DFT results

| Compound | Space group | measured | Functional | Electronic permittivity by r2SCAN |
|---|---|---|---|---|
| MgBe2N2 | P-3m1, trigonal | - | r²SCAN | 4.37 |
| CsLuTe2 | R-3m, rhombohedral | - | r²SCAN | 5.99 |
| Na3CuC4 | R-3m, rhombohedral | - | r²SCAN | 3.15 |
| lead chromate (PbCrO4) | P2_1/c, monoclinic | - | r²SCAN | 4.86 |
| Tl2SCl6 | Fm-3m | - | r²SCAN | 4.79 |
| B2O3 | C2 | - | r²SCAN | 1.57 |
| Si4O7(OH)2 | P2_1, monoclinic | - | r²SCAN | 2.23 |
| ScAsO4·2H2O | P2_1/c, monoclinic | - | r²SCAN | 2.78 |
| Ca2WPN5 | Cc, monoclinic | - | r²SCAN | 4.79 |
| LT-magnesium nickel hydride | - | - | r²SCAN | 6.69 |
| Li4Pt5O12 | P2/m, monoclinic | - | r²SCAN | 5.80 |
| lithium fluoride (LiF) | P6_3/mmc, hexagonal | LiF (phase not stated): electronic permittivity 1.92 (square of refractive index, labelled sodium D line) | r²SCAN | 1.99 |
| Na2Tl2SI2 | I4/mmm | - | r²SCAN | 4.46 |
| RbAl(SeO4)2 | C2/m, monoclinic | - | r²SCAN | 2.41 |
| Mg2ZnBeS4 | I-4, tetragonal | - | r²SCAN | 4.44 |
| Mg2AlTaO6 | R3, rhombohedral | - | r²SCAN | 3.55 |